First-principles data

At the HSE06 level, hydrogen interstitial in a-InGaZnO₄ (mean over sites) (remark: a learned potential made the glass; probably too shallow; leaves out levels buried in the valence band, so may be too shallow) shows an EKS − E_CBM for the occupied H level, q = -1 of -2.04 eV.
According to optB88-vdW//rev-vdW-DF2, the reaction Ru(Me-amd)(CO)2* → Ru(CO)2* + Me-amd* on Ru/Si-terminated CsCl-type RuSi(110) (Me-amd: N,N'-dimethylacetamidinate) (remark: this method puts whole depositions too far uphill) has a ΔE_rxn (species adsorbed separately) of 0.18 eV.
According to B2GP-PLYP-D3(BJ)//ωB97X-D3(BJ), gaseous Ru(dmae)2 (name: bis(2-dimethylaminoethoxo)ruthenium) (remark: not checked against measurements) has an anion VDE of 0.40 eV.
According to r2SCAN+rVV10, the band of the Al-N stretch of NH2 bonded to Al and Mo (mixed with the rock of NH2 bonded to Al and Mo; wag of NH2 bonded to Al; one mode per cell) at the reacting site after the step N-H* + MoO2Cl2 → N-MoO2Cl* + HCl on (NH₂ + H)/AlN(10-10) at full coverage (one NH₂ atop each surface Al, one H atop each surface N) (0.9 nm² cell) (remark: the product may have lower forms) has a harmonic vibrational frequency of 651 1/cm.
At the rev-vdW-DF2 level, the band of the antisymmetric deformation of CH3 bonded to C (mixed with the antisymmetric deformation of CH3 bonded to N; scissor of CH2 bonded to C and N; 8 modes per cell) at the reacting site after the step Hf(NEtMe)4 → Hf(NEtMe)3* + NEtMe* on bare Si(100), with buckled dimers (p(2×2)) (1.2 nm² cell) (remark: the product may have lower forms) shows an ω_harm (intensity-weighted mean) of 1439 1/cm.
According to HSE06 on r2SCAN geometries, an O atom (bonded to 3 In; 3.07 Å from the defect) at an O vacancy (charge 0; the missing O was bonded to 2 In, 1 Ga and 1 Zn; nearest metals Zn at 1.7 Å, Ga at 1.7 Å, In at 2.6 Å, In at 3.0 Å and In at 3.7 Å) in amorphous indium gallium zinc oxide with an atomic ratio of In:Ga:Zn = 3:2:1 (remark: such values missed their lab check; a learned potential made the glass) has a ¹⁷O quadrupole coupling constant (C_Q) of 5.34 MHz.
According to PBEsol on r2SCAN+rVV10 geometries, a proton bound to O at the 180° domain wall on (11-20) in R3c LiNbO3 (the Y wall, charge +1, defect at (0.25, 0.625, 0.875) of the non-polar parent's rhombohedral cell, one defect per 82 Å² of wall) (remark: not checked against measurements) has a domain-wall propagation barrier in the absence of the defect, at equal wall area of 0.172 eV.
According to RPBE//rev-vdW-DF2, the surface reaction CH₃N_ads → CH₂N_ads + H_ads on single-crystal Mo(110) (remark: not checked against measurements) has a ΔE_rxn (species adsorbed separately) of -0.05 eV.
According to rev-vdW-DF2, the surface reaction CH₃CO_ads → CH₃_ads + CO_ads over Ni(111) (remark: this method missed its lab check) has a forward barrier Ea,fwd, referenced to the adsorbed reactant of 0.97 eV.
At the vdW-DF2 level, HfCp(NMe2)3 adsorbed on bare Cu(111) (coverage 0.67 per nm², intact) (remark: the same calculation in r2SCAN+rVV10 missed its lab check) shows an Ead (negative values indicate attraction to the surface) of -0.66 eV.
According to HSE06 + one-dimensional multiphonon theory, the Zr_La defect in hexagonal La₂O₃ in P-3m1 (net spin 1 μB at charge 0 and 0 μB at charge -1) (remark: such values missed their lab check badly, and real capture can be far faster) has a σn (direct multiphonon, 300 K, q = 0) of 1.6e-14 cm², a σn (direct multiphonon, 150 K, q = 0) of 2.2e-14 cm², a σn (direct multiphonon, 450 K, q = 0) of 1.3e-14 cm², an electron capture coefficient Cn at 300 K by direct multiphonon capture, initial charge state 0 of 1.8e-07 cm³/s and a thermal activation energy of σn near 300 K, electron capture at q = 0 of -0.01 eV.
At the harmonic transition-state theory on r2SCAN+rVV10//rev-vdW-DF2 level, scission of surface-bound AlH(CH₂CHCH₂) into surface-bound AlH and CH₂CHCH₂ on the Al/Ni termination of NiAl(110) (remark: the same calculation in rev-vdW-DF2 missed its lab check on barriers) shows a log10(kf/s⁻¹) at 200 °C of 5.0, a log10(kf/s⁻¹) at 300 °C of 6.2, a log10(kf/s⁻¹) at 400 °C of 7.0 and a lg(k_rev/s⁻¹) at 300 °C, site-normalised, unit coverages of 9.9.
According to ωB97X-D3(BJ), gaseous Mg(iPr)Cl (name: chloro(isopropyl)magnesium) has a Hirshfeld charge on Mg of 0.67 e, a Hirshfeld charge q(iPr) of -0.29 e and a Hirshfeld charge on Cl of -0.38 e.
At the r2SCAN+rVV10 level, Si₀.₅Ge₀.₅(100)-(2×1) with Cl-capped dimers (one Cl per dimer atom) and adsorbed O₃ (coverage 0.82 per nm², intact) (remark: one random arrangement of the alloy; at best metastable, as a reacted form is lower in r2SCAN+rVV10; a bond of the surface opens) shows an E_def(surface) of 2.67 eV, a deformation energy of the adsorbate of 2.06 eV, an interaction energy of the strained adsorbate and surface in the distortion/interaction analysis of -6.25 eV, a dispersion component of the adsorption energy from the nonlocal correlation functional of -0.25 eV, an adsorption ΔZPE of 0.06 eV and a maximum harmonic frequency of the adsorbate of 887 1/cm.
According to r2SCAN on r2SCAN+rVV10 geometries, a freestanding Hf₀.₅Zr₀.₅O₂ membrane with (101) faces and 8 cation layers, derived from the polar oIII polymorph (Pca2_1) (polar axis c, Hf and Zr in alternate planes, with 2 × (O replaced by 2 F) on each face per 37 Å² cell) (remark: not checked against measurements; it may have no barrier to the lower form; only metastable) has a vacuum level of the positively polarized surface relative to the negatively polarized surface of -1.82 eV.
According to BEEF-vdW on rescaled rev-vdW-DF2 geometries, subsurface interstitial O under the Al/Sc-terminated Al3Sc(111) surface (1.1 O atoms/nm², most stable site 2.15 to 4.3 Å deep) (remark: the same calculation in rev-vdW-DF2 missed its lab check on pure metals) has an absorption energy (O referenced to gas-phase H₂O − H₂, negative = exothermic) of -0.59 eV and a relative energy (on-surface oxygen taken as zero) of 1.57 eV.
According to B2GP-PLYP-D3(BJ)//ωB97X-D3(BJ), the gas-phase dissociation ZnCl(OMe) → ZnCl + OCH3 (remark: not checked against measurements) has a bond dissociation energy at 0 K of 3.48 eV.
At the RPBE//rev-vdW-DF2 level, the surface reaction CCHCHCO_ads → CHCHC_ads + CO_ads over Ir(211) (remark: not checked against measurements) shows a ΔE_rxn (species adsorbed separately) of -1.23 eV.
At the r2SCAN on HSE06 geometries level, S on O's site in bixbyite In2O3 in Ia-3 (charge +3, spin 1/2, about C1 symmetry, nucleus: In with 5 O at 2.07 to 2.20 Å and 1 S at 2.61 Å, 2.61 Å from the atom with the most spin) (remark: this charge is never the stable one; the isotropic part lacks core polarization) shows a ¹¹⁵In isotropic hyperfine constant of -69.9 MHz and an axial hyperfine parameter b for indium-115 (with A∥ = a + 2b) of -1.15 MHz.
At the RPBE level, the Ru_Cu defect in θ-CuAl₂ in I4/mcm (remark: not checked against measurements) shows a minimum principal component of the elastic dipole tensor (positive = expansive) of 1.3 eV, an intermediate eigenvalue of the elastic dipole tensor (positive for lattice expansion) of 1.9 eV and a highest principal component of the elastic dipole tensor, P_max (positive for expansion of the host) of 1.9 eV.
According to ωB97M-V//ωB97X-D3(BJ), dissociative electron capture by gaseous ZrOI to give ZrO⁻ and atomic iodine (remark: not checked against measurements) has a thermochemical threshold Eth(0 K) of 2.18 eV.
According to RPBE//rev-vdW-DF2, the reaction CH3CH2CH3* → CH3CHCH3* + H* on Si-terminated C54-TiSi2(111) has a TS energy vs. gas-phase reactant of 1.99 eV.
According to PBEsol ΔSCF on r2SCAN+rVV10 geometries, an N atom (bonded to 2 C and Sn; one of 2 alike) of intact adsorbed Sn(NMe2)4 on a-HfO₂ (6.7 OH/nm²) (coverage 0.84 per nm²) (remark: its lab check passed, but had no case like this; one small patch, and a learned potential made the glass; at best metastable, as a reacted form is lower; a bond of the surface opens) has a N 1s core-level binding energy (CLBE, from the surface's pre-adsorption vacuum level, aligned to one measured peak) of 402.65 eV.
At the r2SCAN on r2SCAN+rVV10 geometries level, the reaction Si-CH3 + CH3OH → Si-OCH3 + CH4 of one molecule with one Si-CH3 bond in methylated silica glass (SiCOH) with three Si atoms for every two methyl groups (simulation cell Si₂₇C₁₈O₄₅H₅₄) (at one 1.84 Å bond picked for a low transition state and for a low product, with the attacked Si bonded to 3 O and 1 C, and the leaving C to 3 H and 1 Si at angles of 109°, 112° and 112° to the bond) (remark: barely checked against measurements; the glass is a bond-switching model; probably about 0.2 eV too low, to judge by coupled cluster on molecules) shows an E(TS) − E(free molecule) − E(empty glass) of 1.70 eV and a reaction barrier measured from the molecule's most stable state beside the bond of 2.00 eV.
According to r2SCAN on PBEsol geometries, oxygen atoms inserted at random interstitial positions in Al₃Ti in I4/mmm (D022 structure, 6.2 per 100 lattice sites) has a DOS at EF of 0.42 states/(eV atom).
At the PBEsol on HSE06 geometries level, the model's 42 O atoms bonded to three Hf in the amorphous HfO2 in a stack of HfO₂/SiO₂ on Si₀.₇₅Ge₀.₂₅(001) pseudomorphically strained to Si (remark: atoms' shifts narrowly missed their lab check; one small model of the interface; the alloy is an ordered stand-in; includes this model's interface dipole) shows an average initial-state O 1s core-level shift relative to the mean binding energy inside the amorphous SiO₂ on the top surface of the channel of -0.08 eV, a lowest O 1s binding energy shift in the initial-state approximation with respect to the average line position within the amorphous SiO₂ on top of the channel of -0.51 eV and a max. initial-state O 1s BE shift vs. the mean line inside a-SiO₂ on the channel's top face of 0.45 eV.
At the r2SCAN level, the F_O–V_O complex in beta-Ga₂O₃ (charge +1, on the O site with 3 Ga at 1.84 to 1.94 Å, atom: O with 4 Ga at 1.89 to 2.06 Å, 2.6 Å from the defect) shows a ground-state Bader charge of O of -1.30 e and a change in O Bader charge relative to the perfect crystal of 0.01 e.
According to r2SCAN, RuAl in Pm-3m (under a constant hydrostatic pressure of 8 GPa, in tension along [111], other stresses relaxed, stress and strain counted from the hydrostatic state) (remark: run without spin, though a magnetic state lies lower at the highest stress) has a separation of the ruthenium–aluminum neighbours most extended by the load at 0% applied tensile strain of 2.553 Å, a separation of the ruthenium–aluminum neighbours most extended by the load at 1% applied tensile strain of 2.578 Å, a separation of the ruthenium–aluminum neighbours most extended by the load at 2.5% applied tensile strain of 2.617 Å, a separation of the ruthenium–aluminum neighbours most extended by the load at 5% applied tensile strain of 2.680 Å, a separation of the ruthenium–aluminum neighbours most extended by the load at 7.5% applied tensile strain of 2.744 Å and a separation of the ruthenium–aluminum neighbours most extended by the load at 10% applied tensile strain of 2.808 Å.
At the r2SCAN-D4/SMD//B3LYP-D4 level, the aqueous cleavage of the Si-N bond of Si(OSi(OH)3)(OH)2-NHSiH3 (a cluster model of nitride with silica on it) by F⁻ (3 further explicit waters, etchant at 1 mol/L, associative path) (remark: this method missed its lab check; the change with temperature is unreliable; ωB97M-V's Si-N barriers are far below those from measured etch rates) shows a log10 of the Eyring rate constant per bond (s⁻¹) at 80 °C and 1 M etchant of 5.7.
According to HSE06 (partly with r2SCAN force constants) + T-matrix and Boltzmann transport, the H_As defect in ZB InAs (charge +2, H relaxed off the site, like an interstitial beside a vacancy, no free-carrier scattering, 1e20 defects/cm³) (remark: the same calculation in r2SCAN missed its lab check on dopants that give free carriers; the defect's scattering is probably a little low) has a phonon heat conductivity at a temperature of 200 K of 12.4 W/mK, a phonon heat conductivity at a temperature of 400 K of 7.60 W/mK and a phonon heat conductivity at a temperature of 600 K of 5.59 W/mK.
According to r2SCAN, w-ZnO with 4.17% In and 2.08% compensating vacancies on the cation sublattice (stress-free, one quasi-random Zn45In2O48 cell) (remark: not checked against measurements) has a √(C33^D/ρ) of 5.90 km s⁻¹.
At the r2SCAN+rVV10 level, the reaction [C2H3O2]* + Hf(NMe2)4 → NMe2* + [C2H3O2]Hf(NMe2)3* (Hf(NMe2)4 = tetrakis(dimethylamido)hafnium) at a full inhibitor layer of acetic acid (bound by AcOH + OH* → C2H3O2* + H2O; 5.4 per nm²), less one molecule per cell, on a-Al₂O₃ (7.2 OH/nm²) (1.11 nm² cell) (remark: not checked against measurements; in the adsorbed product the ligand only bridges to the surface; one patch of a glass that a learned potential made; the reference layer relaxed to a lower form; the slab has a lower form) shows an energy of the adsorbed products relative to the separated reactants of -0.69 eV.